r²SCAN+U run on tetragonal CsFeO (I4/mmm, No. 139) finished: highest magnetic moment on any atom = 2.72 Bohr magnetons, μ_0M_s = 0.00 T, lowest energy among non-FM spin configurations, referenced to FM = -68.6 meV per magnetic atom